DFT results

When Ti₅Si₃B [P6₃/mcm, no. 193] is calculated with r²SCAN, the plasma energy ħω_p is 2.97 eV, the rms band velocity at the Fermi level is 2.53 ×10⁵ m/s, the resistivity–mean free path product (ρλ) is 15.7 ×10⁻¹⁶ Ω m², the lowest plasma frequency ωp is 2.39 eV, the maximum plasma frequency is 3.88 eV and the ρ0λ along the best axis is 10.2 ×10⁻¹⁶ Ω m².

When Pu₂LaTl₃S₆ [C2/m, no. 12] is calculated with r2SCAN+rVV10, the formation energy from the elements is -1.59 eV per atom.

We ran r²SCAN on Al₂Au₁₀La [Fmmm, no. 69] and found that its CIELAB lightness L* is 86, its CIELAB a* is 0.00, its yellowness (b*) is 8 and its chroma C* is 8.

When GaV₂N [R3m, no. 160] is calculated with r²SCAN, the imaginary part of the interband dielectric function at 3 eV is 16 and the imaginary part of the interband dielectric function at 5 eV is 16.

When VTlCsS₃ [P-1, no. 2] is calculated with r2SCAN+SOC, the spin splitting ΔEVB is 0.00 meV, the VB spin-splitting coefficient α is 0.00 eV Å, the conduction-band spin splitting is 0.00 meV and the spin-splitting strength α in the conduction band is 0.00 eV Å.

When C₁₃H₁₀F₃N₃O₂ [P-1, no. 2] is calculated with r2SCAN+rVV10, the hole eff. mass (16° from a) is 5.5 m0 and the hole effective mass mh* at 15° from the b* axis is 14 m0.

We ran r2SCAN+U+rVV10 on Sn₂CrF₆ [C2/c, no. 15] and found that its on-site magnetic moment m_Cr is 3.12 μB.

When GaScY [P-62m, no. 189] is calculated with r²SCAN, the average volume per atom is 23.9 A^3/atom.

We ran r2SCAN+SOC on AlAgSrF₆ [P-31c, no. 163] and found that its spin splitting ΔEVB is 0.00 meV, its VB spin-splitting coefficient α is 0.00 eV Å, its conduction-band spin splitting is 0.00 meV and its spin-splitting strength α in the conduction band is 0.00 eV Å.

We ran r²SCAN on Y3Ir2Zn9 [Immm] and found that its Y-4d N(EF) per eV per Y atom is 1.21, its Ir-5d N(EF) per eV per Ir atom is 0.53 and its Zn-3d N(EF) per eV per Zn atom is 0.015.

We ran r²SCAN on SrMgAl4 [P6/mmm] and found that its shear modulus G is 25.6 GPa, its Young's modulus (Y) is 65.1 GPa, its Poisson coefficient is 0.27, its D_calc is 2.71 g/cc, its inverse volume compressibility is 47.2 GPa and its universal anisotropy factor AU is 0.19.

When Bi₂Rh₃As [Cmc2₁, no. 36] is calculated with r²SCAN, the number of 4s electrons per arsenic atom in filled states is 1.6, the mean energy of the filled arsenic 4s states measured from the Fermi level is -12.11 eV, the number of 4p electrons per arsenic atom in filled states is 3.4 and the mean energy of the filled arsenic 4p states measured from the Fermi level is -4.67 eV.